HISS gives P on Si's site next to P on Si's site in alpha-quartz SiO2 in P3221 (net spin 0 μB at charge +2 and 1 μB at charge +1) (remark: one charge is never the lowest (negative U); the pair isn't bound at some charges; such values missed their lab check) a vertical photoionization energy for electron emission from charge state +1 of 7.47 eV and a photon energy of vertical emission on hole capture at charge +1, if radiative of 1.50 eV. r²SCAN gives N on O's site next to Sc on Hf's site in HfO2 in Pca21 (charge 0, at a 3-fold site of O, C1 symmetry, local vibrational mode: the only one, mainly a stretch of O-N) (remark: its lab check passed, but had no case like this; may lie within the host's longitudinal optical band) a harmonic vibrational frequency of 799 cm^-1. PBE0-D3(BJ) predicts that the gas-phase reaction AlH2(Me-amd) → AlH + HMe-amd (HMe-amd: N,N'-dimethylacetamidine, Me-amd: N,N'-dimethylacetamidinate) (remark: the same calculation in ωB97M-V missed its lab check on main-group barriers; the saddle lies below the separated products; a bond opens before this saddle, over an unknown barrier) has a single-step activation entropy at 298 K and 1 bar of 1 J/(mol K). TASK on r²SCAN geometries gives GaP (F-43m) with 6.25% of the Ga atoms replaced by Sn (1.5×10²¹ cm⁻³) (periodic array of neutral dopants, at the undoped r2SCAN lattice, no spin-orbit coupling) (remark: the same calculation in HSE06 missed its lab check; the mass is rough, as the band is strongly mixed; the sampled k-points may miss some valleys) a m*_e,opt of 0.410 m_0 and an unscreened plasma frequency of 2.28 eV. r²SCAN gives Mo2C in Pbcn (ζ-Fe2N-type structure, axes a < c < b, in tension along [010], other stresses relaxed) (remark: past the first instability in r2SCAN) a ρv² of the slowest elastic wave at 12.5% elongation of 66.6 GPa and a ρv² of the slowest elastic wave at 15% elongation of 34.0 GPa. r²SCAN+rVV10 predicts that the etch step *TaOCl + *Cl → TaOCl2(g) (the Ta is an adatom, and takes Cl from the terrace) on Ta(110) with 0.8×10¹⁴ cm⁻² Cl adsorbed on the terrace (1.23 nm² cell) (remark: not checked against measurements) has a ΔE_rxn (to adsorbed products) of 0.61 eV and a ΔE_r to the lowest-energy adsorbed product found of 0.43 eV. ωB97M-V/C-PCM//B3LYP-D4 predicts that the aqueous cleavage of the Ti-N bond of Ti(OOH)(OH)2-NHTi(OH)3 (a cluster model of titanium nitride in peroxide) by acid hydrolysis with H3O⁺ (3 further explicit waters, etchant at 1 mol/L, hydrolysis) (remark: this method missed its lab check; includes the metal's uptake of water; the metal may hold too few waters; forms with a further bridge, which can be much lower, were left out) has a complexation free energy at 25 °C (reactant complex minus separated reactants) of -45.7 kJ/mol, a free energy change from the separate reactants to the Ti-N bond-breaking transition state at 25 °C of -29.8 kJ/mol and a relative Gibbs energy of the post-reaction complex (25 °C, separated reactants as zero) of -125.7 kJ/mol. r²SCAN gives an O atom (bonded to 3 Ga at 1.86 to 1.91 Å) in amorphous In-Ga oxide (In:Ga = 1:5) (defect-free, quenched sample 5) (remark: such values missed their lab check; a learned potential made the glass) a nuclear quadrupole coupling constant C_Q of ¹⁷O of 5.53 MHz and a η (EFG) of 0.43. r²SCAN+rVV10 on rev-vdW-DF2 geometries predicts that an ordered monolayer of the carboxylic acid C13H26O2 (R-COOH → RCOO* + ½ H2, R = dodecyl) on (111) face of bare aluminum (4.84 molecules per nm², 1 per cell) (remark: this kind of calculation missed its lab check; such changes were mostly too negative; a thicker slab binds a little more weakly) has a work function change upon coating of -1.92 eV. r²SCAN predicts that interstitial F at the coherent interface of C54 TiSi2(001) with O-terminated α-quartz SiO2(0001) (one solute atom per 0.59 nm², matched at 1:1 surface cells, rotated by 0.1°, SiO2 strained by -2.9% and -3.4%, with a the shortest axis and c the longest) (remark: this method missed its lab check; an idealized interface, with no sites tried inside the SiO2; the fracture surfaces are metastable; the host has moments that may be an artifact; the conductor would break within itself first; the bare oxygen-rich face may have a lower form) has a ΔW_sep per solute atom (Rice-Wang), solute on the TiSi2 fracture surface, negative for embrittlement of -1.84 eV and a change in work of separation per unit area, solute on the TiSi2 fracture surface of -0.50 J/m2. rev-vdW-DF2 gives the H adatom on Cl-precovered, Al-terminated Al3Ti(110) (10.0 Cl/nm²) (1.4 nm² cell) (remark: the surface itself rearranges; an adsorbed state may be short-lived; the layer has a lower arrangement that the search missed; may include a further rebuilding of the surface) a shortest H-Al distance (adsorbate H, surface Al) of 1.82 Å and a shortest H-Ti distance (adsorbate H, surface Ti) of 1.83 Å. DD-PBE0 on HSE06 geometries gives a C-for-Al substitution complexed with a Ca-for-Al substitution (CAl–CaAl) in alpha-Al2O3 in No. 167 (charge -1, spin 1/2, about C1 symmetry, nucleus: Al with 6 O at 1.83 to 1.97 Å, 2.7 Å from the atom with the most spin) (remark: the sign means little, as η is near 1) a ²⁷Al C_Q of -1.25 MHz. RPBE on r²SCAN geometries predicts that interstitial Ru (Ru_i) in trigonal Ta2C in No. 164 (remark: not checked against measurements) has a dissolution energy of Ru, referenced to bulk Ru of 5.65 eV. r²SCAN+rVV10//rev-vdW-DF2 predicts that the reaction MoO2Br2* → MoO2Br* + Br* on Si-terminated Mo3Si(110) precovered with 17.7 Mo per nm² (1.35 nm² cell) (remark: the same calculation in rev-vdW-DF2 missed its lab check on clean surfaces' barriers; the clean surface's value is doubtful) has a change in apparent activation energy relative to the clean surface, both measured from the gas phase of -5.18 eV. rev-vdW-DF2 on r²SCAN+rVV10 geometries predicts that 1T-PtSe2 monolayer, free-standing, with adjacent upper-face and lower-face Se vacancies at minimum separation and one Ir atom (remark: the same calculation in r2SCAN+rVV10 missed its lab check; a lower state that displaces an atom of the sheet isn't counted) has an energy at the most stable site relative to an adatom on the pristine sheet of -1.90 eV. RPBE//rev-vdW-DF2 gives Hf(NH2)Cl2* → Hf(HCl)(NH)Cl* on Hf/N-terminated HfN(100) (remark: this method puts whole depositions too far uphill) a Δ_rE for separately adsorbed species of 1.90 eV. RPBE at r²SCAN's lattice gives a Si-for-Ga substitution complexed with a Ga monovacancy (SiGa–VGa) in GaN (charge -2, C1 symmetry, local vibrational mode: the highest of 6 found about its light atoms, mainly a stretch of N-Si) (remark: the defect has a further local mode, which wasn't calculated) a harmonic vibrational frequency of 933 cm^-1. transition-state theory with Eckart tunneling on ωB97M-V//ωB97X-D3(BJ) (ωB97X-V for some structures) gives the gas-phase oxidative addition Ru(cymene) + CH3OH → RuH(cymene)(CH3O) (cymene: p-cymene) (remark: this method missed its lab check on rates; needs a change of spin, so may be far slower; another path, which needs no crossing of spins, may set the rate; may be far slower at low pressure) a decadic logarithm of the fraction of reactive collisions for the singlet pathway in the infinite-pressure limit at 100 °C of -6.3, a decadic logarithm of the fraction of reactive collisions for the singlet pathway in the infinite-pressure limit at 200 °C of -6.4, a decadic logarithm of the fraction of reactive collisions for the singlet pathway in the infinite-pressure limit at 300 °C of -6.5 and a decadic logarithm of the fraction of reactive collisions for the singlet pathway in the infinite-pressure limit at 400 °C of -6.5. ωB97M-V//ωB97X-D3(BJ) gives gaseous NbCl5(PMe3) (name: pentachloro(trimethylphosphine)niobium) (remark: not checked against measurements) a vertical IP of 9.59 eV, an adiabatic ionization potential of 8.76 eV, a vertical first electron affinity of 2.64 eV, an adiabatic electron affinity (EA_a) of 3.04 eV and a vertical detachment energy (VDE) of the anion of 3.28 eV. r²SCAN gives an O atom (bonded to 4 In; 2.52 Å from the defect) at interstitial H (charge -1; as H on metal; nearest metals In at 1.8 Å, In at 2.3 Å, In at 2.5 Å, In at 3.1 Å and In at 3.1 Å) in amorphous In-Zn oxide (In:Zn = 5:1) (remark: not checked against measurements; a learned potential made the glass; usually not the lowest form at this charge; includes a lasting rearrangement of the glass; without the cell's charged background, about 0.2 eV higher per unit of positive charge; with the core hole its sign may differ) an initial-state O 1s core-level shift (CLS) from the mean O binding energy in the defect-free film of 0.09 eV and a defect-induced initial-state shift in the O 1s binding energy of the same atom of -0.14 eV. transition-state theory on RPBE with PBEsol's prefactor gives a single Co adatom on Ru(0001) with Ge in a quarter of its top layer (remark: not checked against measurements; the added element's arrangement is assumed) a single-path hopping rate in the most favourable direction at 25 °C of 1.4e+08 s⁻¹, a single-path hopping rate in the most favourable direction at 100 °C of 1e+09 s⁻¹, a single-path hopping rate in the most favourable direction at 250 °C of 1.1e+10 s⁻¹ and a single-path hopping rate in the most favourable direction at 400 °C of 3.8e+10 s⁻¹. r²SCAN+rVV10 gives a surface Si atom (bonded to Si and 4 Ti, and to W of the adsorbate; 0.1 Å below the adsorbate-free surface's top heavy atom; one of 2 alike) beside intact adsorbed WCl5 on clean C54-TiSi2(001) (coverage 0.64 per nm²) (remark: the thin slab distorts; the surface is metastable, as it has a lower form; at best metastable, as a reacted form is lower) a length of the Si–Si bond of 2.45 Å, a shortest Si–Ti bond length of 2.54 Å, a Si-Ti bond length (max) of 2.81 Å and a Si–W bond length to the adsorbate of 2.49 Å. r²SCAN on rescaled RPBE geometries gives the Cl–vacancy complex in cubic Fe in No. 229 (ferromagnetic, vacancies in equilibrium, under 1 bar of Cl2, if no compound forms) (remark: not checked against measurements; this functional tends to overestimate metals' moments) a log₁₀ solubility of Cl (Cl/host atomic ratio) at 100 °C of -24.1, a log₁₀ solubility of Cl (Cl/host atomic ratio) at 400 °C of -14.5 and a log₁₀ solubility of Cl (Cl/host atomic ratio) at 800 °C of -10.0. PBEsol on HSE06 geometries predicts that an N vacancy with added 2 H (charge +1; 0.3 Å into the amorphous SiO2 from the interface; nearest its centre are H at 1.5 Å, O at 1.5 Å and H at 2.1 Å) in a stack of SiO2 layer on the (1-100) surface of GaN (remark: atoms' shifts narrowly missed their lab check; one small model of the interface; atoms move off their sites; a lower structure may be missing) has an O 1s ΔBE due to the defect (initial state, single atom, r = 1.5 Å from the defect centre) of 1.72 eV, a Ga 2p ΔBE due to the defect (initial state, single atom, r = 2.3 Å from the defect centre) of 0.46 eV, a Si 2p ΔBE due to the defect (initial state, single atom, r = 2.4 Å from the defect centre) of 0.24 eV, an O 1s ΔBE due to the defect (initial state, single atom, r = 2.7 Å from the defect centre) of 0.56 eV, a Ga 2p ΔBE due to the defect (initial state, single atom, r = 2.7 Å from the defect centre) of 0.13 eV and a defect-induced initial-state Ga 2p binding-energy shift for one atom 2.8 Å from the defect center (lower-valued of 2 site types at that distance) of 0.29 eV. ωB97M-V//ωB97X-D3(BJ) gives the Ti(CH3)Cl3···SiCl3 pre-reaction complex for gas-phase abstraction leading to Ti(CH3)Cl2 + SiCl4 (doublet) (remark: not checked against measurements) an enthalpy change from the free reactants at 298 K of -17.0 kJ/mol. LDA predicts that Pca2₁ Hf0.5Zr0.5O2 with 6.25% Sc on cation sites and 3.12% H on anion sites (stress-free, one quasi-random Hf15Zr15Sc2O62H2 cell, uniform polarization reversal with the polar and spacer layers swapping roles) (remark: not checked against measurements) has an E_reversed − E_initial (dopants fixed in place) of 20.7 meV per formula unit and a c-axis spontaneous polarization, half the polarization change on switching of 55.1 μC/cm2. r²SCAN on HSE06 geometries predicts that substitutional Os (OsC) in cubic C in No. 227 (charge +1, spin 1/2, about D2d symmetry, nucleus: C with 3 C at 1.51 to 1.52 Å and 1 Os at 1.83 Å, 1.83 Å from the atom with the most spin, mean of 4 alike) (remark: another electronic state than HSE06's; in a test radical the isotropic part was over 25% off the all-electron value) has an isotropic HFCC for ¹³C of -11.5 MHz and a b(¹³C) (where A∥ = a + 2b) of -1.13 MHz. RPBE on r²SCAN+rVV10 geometries gives a metal-ferroelectric-metal stack of (111)-oriented Pca2_1 Hf0.5Zr0.5O2 and Pt(111) electrodes at zero bias (6 cation planes thick, ordered alloy, fcc Pt strained to fit the film, abrupt single-domain model, polarization counted from cubic fluorite, with 1/2 O removed and 1/2 N added for each outermost cation at its top interface, polarized away from the top interface) (remark: not checked against measurements; an energy is sensitive to the k-mesh; an electrode reconstructed in the reference capacitor; includes any change in the interface's reconstruction) an energy change from the stoichiometric interface (relative to O2 and N2 at 0 K, uncorrected) of 3.40 eV per O replaced. r²SCAN on PBEsol geometries predicts that Ti randomly substituted for Mo in cubic Mo in No. 229 (25.0 per 100 lattice sites) has an approximate relative contribution of molybdenum to the PDOS at E_F of 65 % and an approximate relative contribution of titanium to the PDOS at E_F of 35 %. PBEsol gives interstitial Ti (Ti_i) in cubic BAs in No. 216 (charge +1, 3 unpaired electrons) a d(Ti–B) for the 4 closest B atoms of 2.15 Å, a Ti–B stretching force constant for the 4 nearest B neighbors of 7.2 eV/Å², a d(Ti–As) for the 6 closest As atoms of 2.53 Å and a Ti–As stretching force constant for the 6 nearest As neighbors of 7.3 eV/Å². rev-vdW-DF2 gives AlCl on η2-CuAl(001), Al/Cu termination, axes chosen so that b < c < a (remark: this method missed its lab check) an adsorption energy, with more negative values meaning stronger binding of -1.90 eV and a formation energy relative to Al(s), HCl(g) and H2(g) of -1.51 eV. PBEsol on HSE06 geometries predicts that C on N's site next to interstitial H in BN in F-43m (charge -1, spin 1/2, about Cs symmetry, nucleus: B with 1 C at 1.56 Å and 3 N at 1.58 to 1.59 Å, 2.16 Å from the atom with the most spin) (remark: this charge is never the stable one) has an isotropic component of the boron-11 hyperfine interaction of 21.9 MHz, an axial part b of the boron-11 hyperfine tensor (where A∥ = a + 2b) of 1.40 MHz, a ¹¹B quadrupolar coupling constant C_Q of -1.37 MHz and a net spin within the atom's Voronoi cell of 0.033 electrons.